Computed values

Crystal & Space group & System & Theory & Remark & Result & lab value \\
\hline
WAlBaNaO6 (210) surface & F-43m, No. 216 & - & r²SCAN & - & surface energy 1.17 J/m² & - \\
CdAl4As2S4 & C222 & Be on Al's site & the study of a defect (r²SCAN+rVV10, against HSE06's band edges, with one trapped carrier's self-interaction removed) & - & defect's formation energy in mid-gap, under the growth that favours it 1.01 eV & - \\
IrCu6O8 & P2/m, No. 10 & - & r²SCAN & - & bulk modulus 63 GPa & - \\
VNiCuO4 & Imma, No. 74 & - & r²SCAN+U & the magnetic order is undecided & largest atomic moment 1.69 μB; magnetisation 0.00 T; lead of parallel spins over the best other order 0.0 meV per magnetic atom & - \\
SnCa2Te3 (001) surface & I4/mmm, No. 139 & - & r²SCAN & - & surface energy 0.28 J/m² & - \\
Ba3HfO5 & Amm2 & - & HSE & - & calculated band gap 4.12 eV & - \\
FeMnNaO4 & Pmmn, No. 59 & - & r²SCAN & - & volume 11.7 Å³ per atom & - \\
beta-Be3N2 & - & - & r²SCAN+rVV10 & - & density 2.70 g/cm³; energy above competing phases 31 meV/atom & density 2.71 g/cm³ (β, hexagonal, theoretical density) \\
B2 ScPt & Pm-3m & - & GGA-PBEsol & - & magnetic moment 0.00 μB per atom & - \\
VTiO4 & Pca2_1, No. 29 & - & r²SCAN & - & shear modulus 94 GPa; Young's modulus 239 GPa & - \\
ZnHfAs2 & I-42d, No. 122 & - & r²SCAN+rVV10 & - & shear modulus 15 GPa; Young's modulus 43 GPa & - \\
CuLuS2 & C2/m, No. 12 & - & r²SCAN+rVV10 & - & density 6.57 g/cm³; energy above competing phases 56 meV/atom; cohesive energy 5.21 eV/atom & - \\